First-principles data

formula	system	method	remark	result
reaction Rh(Me-amd)(CO)* → Rh(Me-amd)* + CO* on Rh(111)	Me-amd: N,N'-dimethylacetamidinate	optB88-vdW//rev-vdW-DF2	the same calculation in rev-vdW-DF2 missed its lab check; an earlier saddle may be higher; the top lies below the separated reactants or products	activation barrier from the adsorbed reactant 0.47 eV
the reaction N2O* → N2* + O* on Ru(0001) precovered with 7.9 CO per nm²	1.02 nm² cell	RPBE//rev-vdW-DF2	the reactant is unbound in this method, so this means little	activation barrier from the adsorbed reactant 0.54 eV
reaction Ir(C2H4)2(acac)* → Ir(CH3C(O)CC(CH3)O)(C2H4)2* + H* on Ir(111)	acac: acetylacetonate	optB88-vdW//rev-vdW-DF2	the same calculation in rev-vdW-DF2 missed its lab check; it probably has a faster way to split	activation barrier from the adsorbed reactant 0.78 eV; energy of the transition state relative to the gas-phase reactant -1.70 eV
SiHSiH* dissociation to 2 SiH* on Mo(321)	-	RPBE//rev-vdW-DF2	-	activation barrier from the adsorbed reactant 0.47 eV